{"compound": "K2PtBr6", "space_group": "P2_1/c, monoclinic", "method": "PBE", "calculated band gap [eV]": 1.53}
{"compound": "Ta3V2WSi", "space_group": "Cmm2, orthorhombic", "method": "r2SCAN", "bulk modulus [GPa]": 223}
{"compound": "NbMoF6", "space_group": "Fm-3m, cubic", "method": "r2SCAN+U", "density [g/cm³]": 3.56, "energy above competing phases [meV/atom]": 126}
{"compound": "MnNi2Zn2", "space_group": "P2/m, monoclinic", "method": "r2SCAN", "density [g/cm³]": 8.19, "energy above competing phases [meV/atom]": 45, "cohesive energy [eV/atom]": 3.30, "states at Fermi level [per eV per atom]": 0.39}
{"compound": "Ti2NiB2", "space_group": "Immm, orthorhombic", "method": "r2SCAN", "bulk modulus [GPa]": 224}
{"compound": "CaMgCo2Ni2", "space_group": "Imm2", "method": "r2SCAN", "density [g/cm³]": 5.76, "cohesive energy [eV/atom]": 3.78, "states at Fermi level [per eV per atom]": 0.518}
{"compound": "NaCaBi", "space_group": "Pnma", "method": "r2SCAN", "density [g/cm³]": 4.92, "energy above competing phases [meV/atom]": -29, "cohesive energy [eV/atom]": 2.66}
{"compound": "cubic K2TeBr6", "space_group": "Fm-3m, cubic", "method": "r2SCAN", "electronic permittivity by r2SCAN": 4.02}
{"compound": "YH", "space_group": "Fm-3m, cubic", "method": "r2SCAN", "energy of formation [eV/atom]": -0.58}
{"compound": "Sr2Ac6O11", "space_group": "R-3m, rhombohedral", "method": "r2SCAN", "net moment [μB/atom]": 0.00}
{"compound": "LiPb2F5", "space_group": "I4_1/a, tetragonal", "method": "HSE06", "calculated band gap [eV]": 5.31}
{"compound": "RbNbO3", "space_group": "I-43m", "method": "r2SCAN+rVV10", "density [g/cm³]": 5.58, "cohesive energy [eV/atom]": 5.99}
{"compound": "NaNbO3", "space_group": "Pm-3m, cubic", "method": "r2SCAN", "density [g/cm³]": 4.42, "energy above competing phases [meV/atom]": 33, "cohesive energy [eV/atom]": 5.91, "experiment": "NaNbO3 (lueshite, Pbcm): density = 4.44 g/cm³"}
{"compound": "K6LaSb3", "space_group": "Cmc2_1, orthorhombic", "method": "HSE06", "calculated least direct gap [eV]": 1.37}
{"compound": "Zr2Nb7Ga", "space_group": "P4/mmm", "method": "PBE", "net moment [μB/atom]": 0.00}
{"compound": "Sr2NiRuO6", "space_group": "Fm-3m, cubic", "method": "r2SCAN", "density [g/cm³]": 6.06, "cohesive energy [eV/atom]": 5.16, "states at Fermi level [per eV per atom]": 0.535}